DFT results

As on S's site in stibnite Sb2S3 (space group Pnma) (on the 4c site with 3 Sb neighbours at a mean 2.72 Å) was studied in HSE06 hybrid DFT, where its closest arsenic–sulfur distance, charge state +5 equals 2.24 angstrom, its As dopant offset from the lattice site at q = +5 equals 2.22 angstrom, its closest arsenic–antimony distance, charge state -1 equals 2.61 angstrom and its As dopant offset from the lattice site at q = -1 equals 0.19 angstrom.